## bare Ru(0001), Cl atom (bonded to 3 Ru of the surface) of reacted SiCl4 (split into Cl3Si (on Ru) and Cl (on Ru)), coverage 0.99 per nm²
r²SCAN+rVV10 results
remark: other products may be lower
shortest Cl–Ru bond length to the surface: 2.45 Å
maximum Cl–Ru bond distance to the substrate: 2.50 Å
vertical position with respect to the top non-H surface atom prior to adsorption: 1.9 Å

## splitting of chemisorbed SiHCl into adsorbed SiCl and a hydrogen adatom on Si-terminated NbSi₂(101̄2)
r²SCAN+rVV10//rev-vdW-DF2 results
remark: the same calculation in rev-vdW-DF2 missed its lab check
forward activation barrier from the adsorbed reactant: 0.04 eV

## h-BN-like AlN with 41.7% Sc substitution on the cation sublattice, layers constrained to be planar, film constrained in plane to the (0001) net of the wurtzite phase, equibiaxial strain +1%, alloy modeled by one Al₂₈Sc₂₀N₄₈ SQS
r²SCAN+rVV10 results
effective coordination number around Al: 3.9
d_mean(Al), bond length: 1.907 Å
effective coordination number around Sc: 4.5
d_mean(Sc), bond length: 2.068 Å
effective coordination number around N: 4.0
d_mean(N), bond length: 1.964 Å

## amorphous Al2O3 with 7.2 OH per nm², reaction O-H* + Mo(PhEt)2 → O-Mo(PhEt)(PhEt·H)* (Mo(PhEt)2 = bis(ethylbenzene)molybdenum) at a full inhibitor layer of ethanol (bound by EtOH + OH* → C2H5O* + H2O; 5.4 per nm²), less one molecule per cell,, 1.11 nm² cell
optB88-vdW//r²SCAN+rVV10 results
remark: not checked against measurements; a spectator ligand has slipped on or left its metal; an unconfirmed saddle; one patch of a glass that a learned potential made; the slab has a lower form
ΔE‡ relative to the separated reactants: 1.29 eV
change in transition-state energy due to the inhibitor (inhibited − uninhibited, most favorable site on each): 1.26 eV